DFT results

When As grain-boundary diffusion in the Σ = 11 (113)[1-10] symmetric tilt GB of FCC Ir is calculated with RPBE (remark: the same calculation in r2SCAN missed its lab check), the energy of the substitutional As above the most stable state of As there is 0.00 eV and the energy of the pair of substitutional As and a vacancy on Ir sites above the most stable state of As there is 0.69 eV.